Calculated properties

* lanthanum aluminum germanide (LaAlGe) [P63/mmc, hexagonal], strontium on the lanthanum site (site 1 of 2), sublattice concentration 1/12: r²SCAN density of states within about 0.4 eV of the Fermi level 0.347 states/eV per atom
* Al3RhMg2 [R-3m, rhombohedral]: LDA density of states within about 0.4 eV of the Fermi level 0.346 states/eV per atom